| Compound | Space group | System | Theory | Result |
|---|---|---|---|---|
| GeSiO4 | P21/c | Ag substituting for Si, 1 in 6 | HSE06@PBE | calculated widest gap near the Fermi level 2.384 eV; calculated gap between filled and empty levels 1.551 eV; net spin moment of the cell 1 μB; largest spin moment on one atom 0.382 μB |
| In₆Se₅S | Cm, No. 8 | nanosheet, thickness of 2 layers | PBE+D3(BJ) | calculated band gap 1.13 eV |
| Ti₄Ni₄PtGeSi₂ | Pm, No. 6 | - | PET-OMat-S (machine-learned potential) | volume 13.9 Å³ per atom |
| BaCuP | P6₃/mmc, No. 194 | Zn substituting for Cu (Zn_Cu), dopant: Zn, 12.5% | DFT-PBE | lattice constant a 4.209 Å; lattice constant c 9.390 Å; mean distance from the doped site to its 3 nearest neighbours 2.462 Å; change in volume per atom 0.652 % |